Calculated properties

At the rMS-RPBEl level, Ba4Mg3Al [#123] shows a density of states within about 0.2 eV of the Fermi level of 0.848 states/eV per atom.
According to r²SCAN, TaNiGa2 [#123] has a density of states within about 0.2 eV of the Fermi level of 0.488 states/eV per atom, a shear modulus (Hill average) of 81.80 GPa, a Young's modulus (Hill average) of 212.2 GPa, an elastic constant C11 of 260.5 GPa, an elastic constant C12 of 135.2 GPa and an elastic constant C13 of 126.2 GPa.
According to vdW-DF3-opt1, Hf2AuAl [#139] has a density of states within about 0.2 eV of the Fermi level of 0.883 states/eV per atom and a mean Fermi velocity of 4.284 10⁵ m/s.
At the WC level, CdO [#225] ((110) in-plane biaxial strain of +2%) shows a density of states within about 0.2 eV of the Fermi level of 0.202 states/eV per atom, a mean Fermi velocity of 2.250 10⁵ m/s, an energy relative to the unstrained cell of 7.390 meV/atom and a mean in-plane stress, positive in tension of 4.593 GPa.
At the AM05 level, Ba2Pt3HgSn4 [P-4m2] (remark: doubtful) shows a density of states within about 0.2 eV of the Fermi level of 0.444 states/eV per atom.
At the r²SCAN-L level, FeNi4Zn3 [#123] shows a density of states within about 0.2 eV of the Fermi level of 0.540 states/eV per atom, a spin polarisation near the Fermi level of -38.53 % and a largest spin moment on one atom of 2.837 μB.
According to GGA-PBEsol, Ti8Ge [I4/mmm] has a density of states within about 0.2 eV of the Fermi level of 1.188 states/eV per atom.
According to r²SCAN+SOC, CaMnAu2 [Fm-3m] has a density of states within about 0.2 eV of the Fermi level of 0.442 states/eV per atom, a largest spin moment on one atom of 4.304 μB and a largest orbital moment on one atom, in size of 0.023 μB.
According to r²SCAN, V5Ru [P4/mmm] has a density of states within about 0.2 eV of the Fermi level of 0.907 states/eV per atom.
According to BEEF-vdW, Mo3MnAl2C2 [#156] has a density of states within about 0.2 eV of the Fermi level of 0.464 states/eV per atom, a spin polarisation near the Fermi level of -32.13 % and a largest spin moment on one atom of 2.097 μB.
According to r²SCAN, Ag3In2 [#164] has a density of states within about 0.2 eV of the Fermi level of 0.252 states/eV per atom.
At the r²SCAN level, h-ZrRuP [P-62m] (-0.5% biaxial strain in the (11-20) plane) (remark: doubtful: the average over energy may be far from the value at the Fermi level itself, and can even change the other way) shows a density of states within about 0.2 eV of the Fermi level of 0.608 states/eV per atom.
At the rVV10 level, Mn3Al2Si [#65] shows a density of states within about 0.2 eV of the Fermi level of 0.574 states/eV per atom, a spin polarisation near the Fermi level of -37.94 %, a largest spin moment on one atom of 2.071 μB, a magnetocrystalline anisotropy (positive for an easy axis) of -0.100 meV/atom, a magnetocrystalline anisotropy per volume (positive for an easy axis) of -1.268 MJ/m³ and an orbital moment of the most magnetic element of 0.017 μB.
According to WC, PdCu [R-3m] has a density of states within about 0.2 eV of the Fermi level of 0.497 states/eV per atom and a mean Fermi velocity of 6.021 10⁵ m/s.
At the GGA-PBEsol level, ZrAl3-type Pd3In ((001) in-plane biaxial strain of -1%) (remark: doubtful: the average over energy may be far from the value at the Fermi level itself, and can even change the other way) shows a density of states within about 0.2 eV of the Fermi level of 0.478 states/eV per atom.
According to HSE, As4Te3 [#166] has a density of states within about 0.2 eV of the Fermi level of 0.072 states/eV per atom.
According to optB88-vdW, SrZnO2 [P4/mmm] has a density of states within about 0.2 eV of the Fermi level of 0.074 states/eV per atom, a shear modulus (Hill average) of 57.81 GPa, a Young's modulus (Hill average) of 146.2 GPa, an elastic constant C11 of 210.0 GPa, an elastic constant C12 of 139.5 GPa and an elastic constant C13 of 28.34 GPa.
At the GGA-PBEsol level, InBP2 [#156] ((0001) in-plane biaxial strain of +1.5%) shows a density of states within about 0.2 eV of the Fermi level of 0.156 states/eV per atom, an energy relative to the unstrained cell of 3.908 meV/atom and a mean in-plane stress, positive in tension of 2.387 GPa.
According to LDA (VWN), Cu5Zn4In [#123] has a density of states within about 0.2 eV of the Fermi level of 0.229 states/eV per atom.
At the GGA-PBEsol level, La6FeBi2 [#189] shows a density of states within about 0.2 eV of the Fermi level of 1.421 states/eV per atom, a spin polarisation near the Fermi level of -7.72 % and a largest spin moment on one atom of 0.827 μB.
According to SCAN+rVV10, Nb5Ru [#123] ((001) in-plane biaxial strain of +1%) has a density of states within about 0.2 eV of the Fermi level of 0.738 states/eV per atom.
At the optB86b-vdW level, ZnGaSnBi3 [#44] shows a density of states within about 0.2 eV of the Fermi level of 0.156 states/eV per atom.
At the HISS level, Fe5CoRh2 [#139] ((001) plane strained biaxially by -2.25%, remaining dimensions unchanged) shows a density of states within about 0.2 eV of the Fermi level of 0.141 states/eV per atom, a spin polarisation near the Fermi level of 11.73 % and a largest spin moment on one atom of 3.383 μB.
At the MS-PBEl level, Hf3Ge2 [#127] shows a density of states within about 0.2 eV of the Fermi level of 0.700 states/eV per atom.
According to WC, B19 VPt has a density of states within about 0.2 eV of the Fermi level of 0.991 states/eV per atom and a mean Fermi velocity of 3.123 10⁵ m/s.
According to GGA-PBEsol, Tb3ZrAs4 [Cmmm] has a density of states within about 0.2 eV of the Fermi level of 3.000 states/eV per atom, a spin polarisation near the Fermi level of -93.63 % and a largest spin moment on one atom of 5.879 μB.
According to DFT-LDA, Co3Al2 [#123] ((001) plane strained biaxially by +1.5%, remaining dimensions unchanged) has a density of states within about 0.2 eV of the Fermi level of 0.769 states/eV per atom, a spin polarisation near the Fermi level of -35.70 % and a largest spin moment on one atom of 1.760 μB.
At the vdW-DF level, Mn2NiSi [#139] shows a density of states within about 0.2 eV of the Fermi level of 0.750 states/eV per atom, a spin polarisation near the Fermi level of 30.49 % and a largest spin moment on one atom of 2.616 μB.
According to HSE, VPb [P213] has a density of states within about 0.2 eV of the Fermi level of 0.465 states/eV per atom.
At the LAK level, Y6LuGaO [#216] shows a density of states within about 0.2 eV of the Fermi level of 0.516 states/eV per atom.
At the GGA-PBEsol level, NbAg3 [P4/nmm] shows a density of states within about 0.2 eV of the Fermi level of 0.497 states/eV per atom.
At the DFT-LDA level, MoRu2Al6 [#69] ((001) in-plane biaxial strain of +1%) shows a density of states within about 0.2 eV of the Fermi level of 0.712 states/eV per atom.